{"formula": "Cd₄MgSe₅", "case": "slab cut parallel to the (010) plane, parent-cubic {110} orientation, thickness of about 9 Å, with replacement of the outermost selenium by tellurium", "xc": "HISS", "calculated band gap [eV]": 2.53}
{"formula": "Ge₂LuO₇Y", "sg": "C2", "xc": "r²SCAN", "density [g/cm³]": 5.677, "mean distance to the nearest neighbour [Å]": 1.837, "lattice constant a [Å]": 6.948, "lattice constant b [Å]": 9.070, "lattice constant c [Å]": 4.948, "β of the conventional cell [°]": 102.1}
{"formula": "(100) C₅Ta₂Zr₃ surface", "sg": "C2/m", "case": "film thickness 9.3 Å", "xc": "r²SCAN", "work function [eV]": 4.60}
{"formula": "Rh₂TaZn", "sg": "I4/mmm", "xc": "r²SCAN", "density of states within about 0.4 eV of the Fermi level [states/eV per atom]": 0.306}
{"formula": "(100) S₃Sr surface", "sg": "P4̄2₁m", "case": "film thickness 13.3 Å", "xc": "GW (G₀W₀@r2SCAN)", "calculated band gap [eV]": 3.35}
{"formula": "Fe₄Hf₅Ta", "sg": "P4/mmm", "xc": "MACE-MPA-0 (machine-learned potential)", "formation energy [eV/atom]": -0.21}
{"formula": "CdPb₃Se₆Sn₂", "sg": "P1", "case": "Ga dopant on a Pb site (Ga_Pb) (site 1 of 3), 1/6 substitution", "xc": "HSE", "calculated widest gap near the Fermi level [eV]": 0.231, "calculated gap between filled and empty levels [eV]": 0.000}
{"formula": "C₂IKN₂", "sg": "C2/m", "xc": "PET-MAD-S 1.6 (machine-learned potential)", "shear modulus (Hill average) [GPa]": 4.67, "Young's modulus (Hill average) [GPa]": 12.56, "Poisson's ratio (Hill average)": 0.345, "longitudinal speed of sound in a polycrystal [km/s]": 2.882, "transverse speed of sound in a polycrystal [km/s]": 1.401, "elastic Debye temperature [K]": 159.5}
{"formula": "GeS", "case": "neutral Ge vacancy in a sheet, 32-atom cell", "xc": "GGA-PBEsol", "net spin moment of the cell [μB]": 2, "largest spin moment on one atom [μB]": 0.223}
{"formula": "CoNiIn6", "sg": "Pmn21", "xc": "LDA", "calculated band gap [eV]": 0.00}
{"formula": "C₃Cu₂S₃", "sg": "P1̄", "case": "Ca dopant on a Cu site (Ca_Cu) (site 2 of 3), 1/8 substitution", "xc": "LDA", "density of states within about 0.4 eV of the Fermi level [states/eV per atom]": 0.249}
{"formula": "AsBr₆CdTl", "sg": "P312", "case": "neutral Tl on the Br site (Tl_Br), calculated in a cell of 27 atoms", "xc": "DD-PBE0", "remark": "doubtful", "calculated widest gap near the Fermi level [eV]": 2.378}
{"formula": "AsBrMgTe₂", "sg": "C2/m", "xc": "r2SCAN+rVV10", "remark": "doubtful: it includes the strain energy of another functional's geometry", "formation energy [eV/atom]": -0.69}
{"formula": "Cu₂FeSe₄Si", "sg": "Fmm2", "case": "neutral Cu on the Fe site (Cu_Fe), calculated in a cell of 32 atoms", "xc": "GGA-PBEsol", "remark": "doubtful: the moment doesn't fit the electron count, so bands are partly filled on this k-mesh", "net spin moment of the cell [μB]": 3.566, "largest spin moment on one atom [μB]": 3.052}
{"formula": "ZrTi3Fe4", "sg": "P4/mmm", "case": "neutral Fe-on-Ti antisite (site 3 of 3), 32-atom cell, from the pure elements", "xc": "PET-OMat-S (machine-learned potential)", "formation energy [eV]": 1.42}
{"formula": "Mg2CdO3", "sg": "Cc", "case": "(010) surface, 10.1 Å film", "xc": "r2SCAN+D3(BJ)-ATM", "surface energy [J/m2]": 1.40}